We ran r2SCAN+rVV10 on Rh and Te on each other's sites in 1T-RhTe2 (P-3m1) (charge: 0) and found that its energy to exchange two nearby atoms is 3.11 eV.

When the Ca–Ru exchange defect in Ba$_3$CaRu$_2$O$_9$ (P-3m1) (charge: 0) is calculated with r2SCAN, the energy to exchange two nearby atoms is 3.43 eV.

When the Ca–Mo exchange defect in Chevrel phase CaMo$_6$S$_8$ (charge: 0) is calculated with r2SCAN (remark: ends as another defect, in which an exchanged atom lies far from the site that it was given), the energy to exchange two nearby atoms is 4.16 eV.

When Al and Nb on each other's sites in Nb3Al2C (P4132) (charge: 0) is calculated with r2SCAN, the energy to exchange two nearby atoms is 2.95 eV.

When B and Mn on each other's sites in orthorhombic Mn2B (Fddd) (charge: 0) is calculated with r2SCAN, the energy to exchange two nearby atoms is 3.54 eV.

When the nickel–vanadium anti-site defect pair in D022 VNi$_3$ (charge: 0) is calculated with r2SCAN, the energy to exchange two nearby atoms is 1.47 eV.

We ran r2SCAN on Al and Ga on each other's sites in Ga3AlO6 (R-3) (charge: 0) and found that its energy to exchange two nearby atoms is -0.04 eV.

We ran r2SCAN+rVV10 on Cl and N on each other's sites in C10H14Cl4CoN4 (C2/c) (charge: 0) and found that its energy to exchange two nearby atoms is 5.43 eV.

When the B–Sb exchange defect in BaSb$_2$B$_4$O$_{12}$ (C2/c) (charge: 0) is calculated with r2SCAN (remark: ends as another defect, in which an exchanged atom lies far from the site that it was given), the energy to exchange two nearby atoms is 3.75 eV.

We ran r2SCAN on the arsenic–vanadium anti-site defect pair in A15 V$_3$As (Pm-3n) (charge: 0) and found that its energy to exchange two nearby atoms is 3.03 eV.

When the Sc–Te exchange defect in Sc$_2$TeSe$_2$ (Immm) (charge: 0) is calculated with r2SCAN+rVV10 (remark: ends as another defect, in which an exchanged atom lies far from the site that it was given), the energy to exchange two nearby atoms is 2.12 eV.

We ran r2SCAN on Ge and O on each other's sites in rutile GeO2 (P42/mnm) (charge: 0) (remark: ends as another defect, in which an exchanged atom lies far from the site that it was given) and found that its energy to exchange two nearby atoms is 15.89 eV.